gas-phase silylation reaction CrO2Cl2 + Si2Cl6 → CrO2(SiCl3)Cl + SiCl4; ωB97X-D3(BJ); Cr–Cl bond distance (reacting bond, first reactant) 2.11 Å; MBO of the reacting Cr–Cl bond in reactant 1 1.05; q(Cr) (Hirshfeld, reactant 1) 0.70 e; interatomic distance of the second reactant's Si–Si bond involved in the reaction 2.31 Å; Si-Si Mayer bond order (reacting bond, second reactant) 0.90; Hirshfeld stockholder charge on the Si atom where the second reactant reacts 0.24 e